DFT results

1. In-Ga-Zn oxide (amorphous, 2:1:2 metal atomic ratio), Zn atom (bonded to 4 O at 1.92 to 2.06 Å), defect-free quenched configuration #3: r2SCAN with semicore states (remark: such values missed their lab check; a learned potential made the glass) ⁶⁷Zn quadrupole coupling constant (C_Q) 20.1 MHz
2. InGaZnO<sub>4</sub> (amorphous), Zn atom (bonded to 4 O; 3.30 Å from the defect) at an O vacancy (charge 0; the missing O was bonded to 1 In and 3 Zn; nearest metals Zn at 1.6 Å, In at 1.7 Å, Zn at 1.8 Å, Zn at 2.8 Å and Zn at 3.3 Å): HSE06 on r2SCAN geometries (remark: such values missed their lab check; a learned potential made the glass; includes a lasting rearrangement of the glass) ⁶⁷Zn quadrupole coupling constant (C_Q) 29.8 MHz
3. In-Ga-Zn oxide (amorphous, 5:1:6 metal atomic ratio), Zn atom (bonded to 4 O; 3.43 Å from the defect) at interstitial H (charge -1; as a hydroxyl; nearest metals Zn at 2.3 Å, Zn at 2.3 Å, Zn at 2.5 Å, In at 2.6 Å and Ga at 2.7 Å): DFT-r2SCAN (remark: such values missed their lab check; a learned potential made the glass; it may ionize in a larger cell; metals trap two of the electrons, and in HSE06 such forms are almost never as stable as charge +1; includes a lasting rearrangement of the glass) ⁶⁷Zn quadrupole coupling constant (C_Q) 31.1 MHz, η (EFG) 0.52
4. In-Ga-Zn oxide (amorphous, 1:1:4 metal atomic ratio), Zn atom (bonded to 4 O; 3.90 Å from the defect) at an O vacancy holding one H (charge +1; as H on metal; the missing O was bonded to 4 Zn; nearest metals Zn at 1.9 Å, Zn at 2.1 Å, Zn at 2.4 Å, Zn at 2.8 Å and Zn at 2.9 Å): DFT-r2SCAN (remark: such values missed their lab check; a learned potential made the glass) ⁶⁷Zn quadrupole coupling constant (C_Q) 10.9 MHz, η (EFG) 0.59
5. In-Ga-Zn oxide (amorphous, 1:1:2 metal atomic ratio), Zn atom (bonded to 4 O; 3.98 Å from the defect) at interstitial H (charge -1; as H on metal; nearest metals Zn at 1.7 Å, Ga at 1.7 Å, Zn at 2.9 Å, Zn at 3.0 Å and In at 3.3 Å): DFT-r2SCAN (remark: such values missed their lab check; a learned potential made the glass; usually not the lowest form at this charge; includes a lasting rearrangement of the glass) ⁶⁷Zn quadrupole coupling constant (C_Q) 33.6 MHz, η (EFG) 0.18
6. non-crystalline In-Zn oxide of metal composition In:Zn = 1:3, Zn atom (bonded to 4 O; 3.50 Å from the defect) at an O vacancy (charge 0; the missing O was bonded to 2 In and 2 Zn; nearest metals Zn at 1.6 Å, Zn at 1.8 Å, In at 1.9 Å, In at 2.8 Å and Zn at 2.9 Å): LAK on r2SCAN geometries (remark: such values missed their lab check; a learned potential made the glass) ⁶⁷Zn quadrupole coupling constant (C_Q) 23.1 MHz
7. amorphous In-Ga-Zn oxide (In:Ga:Zn = 3:1:1), Zn atom (bonded to 5 O; to 4 O without the defect; 2.73 Å from the defect) at interstitial H (charge +1; as a hydroxyl; nearest metals Zn at 2.5 Å, In at 2.7 Å, Zn at 2.7 Å, In at 2.8 Å and Zn at 2.8 Å): DFT-r2SCAN (remark: such values missed their lab check; a learned potential made the glass) ⁶⁷Zn quadrupole coupling constant (C_Q) 7.2 MHz, η (EFG) 0.71
8. In-Ga-Zn oxide (amorphous, 4:2:3 metal atomic ratio), Zn atom (bonded to 4 O at 1.88 to 2.15 Å), defect-free quenched configuration #5: LAK on r2SCAN geometries (remark: such values missed their lab check; a learned potential made the glass) ⁶⁷Zn quadrupole coupling constant (C_Q) -29.5 MHz
9. In-Ga-Zn oxide (amorphous, 2:3:1 metal atomic ratio), Zn atom (bonded to 4 O; 3.66 Å from the defect) at interstitial H (charge +1; as a hydroxyl; nearest metals Ga at 2.4 Å, Ga at 2.7 Å, In at 2.7 Å, Zn at 2.8 Å and Ga at 2.9 Å): DFT-r2SCAN (remark: such values missed their lab check; a learned potential made the glass) ⁶⁷Zn quadrupole coupling constant (C_Q) 15.2 MHz, η (EFG) 0.39
10. In-Ga-Zn oxide (amorphous, 1:3:6 metal atomic ratio), Zn atom (bonded to 4 O; 3.10 Å from the defect) at interstitial H (charge -1; as a hydroxyl; nearest metals Zn at 2.5 Å, Zn at 2.6 Å, In at 2.7 Å, Ga at 3.0 Å and Zn at 3.0 Å): DFT-r2SCAN (remark: such values missed their lab check; a learned potential made the glass; it may ionize in a larger cell; metals trap two of the electrons, and in HSE06 such forms are almost never as stable as charge +1; includes a lasting rearrangement of the glass) ⁶⁷Zn quadrupole coupling constant (C_Q) -17.5 MHz, η (EFG) 0.31
11. non-crystalline In-Zn oxide of metal composition In:Zn = 1:2, Zn atom (bonded to 4 O at 1.98 to 2.11 Å), defect-free quenched configuration #2: r2SCAN with semicore states (remark: such values missed their lab check; a learned potential made the glass) ⁶⁷Zn quadrupole coupling constant (C_Q) 28.0 MHz
12. In-Ga-Zn oxide (amorphous, 1:2:1 metal atomic ratio), Zn atom (bonded to 4 O; 3.98 Å from the defect) at interstitial H (charge +1; as a hydroxyl; nearest metals In at 2.7 Å, Ga at 2.9 Å, In at 2.9 Å, Ga at 3.2 Å and Ga at 3.3 Å): DFT-r2SCAN (remark: such values missed their lab check; a learned potential made the glass; includes a lasting rearrangement of the glass; the sign means little, as η is near 1) ⁶⁷Zn quadrupole coupling constant (C_Q) 13.1 MHz, η (EFG) 0.91